Calculated properties

KMo2F6 [I-4m2] was studied in r2SCAN+U, where its E_f equals -2.6 eV per atom. Within r2SCAN+U, rhombohedral lithium iron niobium oxide LiFe2NbO6 [R3] is found to have an E_f of -2.3 eV per atom. Within HSE06 hybrid DFT, TlInSi2Se6 [I4/mcm] is found to have a theoretical band gap Eg of 2.4 eV. cubic Laves phase NaPt2 was studied in r2SCAN meta-GGA, where its net magnetization equals 0.0 Bohr magnetons per atom. rhombohedral SrCoOSe [R3m] was studied in r2SCAN+rVV10, where its V/N equals 20 Å^3/atom. Within the RPA on formation and cohesion (on PBEsol's orbitals), hexagonal Pt-In compound PtIn [P6/mmm] (remark: from fcc In) is found to have a formation energy E_f at the RPA level of -0.55 eV per atom. Within r2SCAN meta-GGA, cubic trisodium phosphate [P-43n] is found to have an E_f of -2.3 eV per atom. When Na3PO4 (tetragonal, P-421c) is measured, the formation enthalpy is -1917 kJ/mol (298 K). rhombohedral FePSe3 [R-3] was studied in r2SCAN+rVV10, where its density equals 4.82 g/cm^3, its formation energy ΔEcp relative to the most competing phases equals -4 meV atom⁻¹ and its cohesive energy Ec equals 3.57 eV per atom. Within r2SCAN+rVV10, rhombohedral Pt3Si2S6 [R-3m] is found to have an E_f of -0.4 eV per atom. cubic cesium hexabromopalladate(IV) [Fm-3m] was studied in DFT (PBE), where its density equals 4.23 g/cm^3, its formation energy ΔEcp relative to the most competing phases equals -47 meV atom⁻¹ and its cohesive energy Ec equals 2.52 eV per atom. Within DD-r2SCANH with spin-orbit coupling, B1 strontium telluride is found to have a difference between the lowest direct and fundamental band gaps (E_dir − Eg) in DD-r2SCANH of 0.86 eV. Within DFT (PBE), Ni3CuN [Pm-3m] is found to have a density of 8.05 g/cm^3, a formation energy ΔEcp relative to the most competing phases of 5 meV atom⁻¹, a cohesive energy Ec of 4.61 eV per atom and a D(EF) of 0.92 per eV per atom.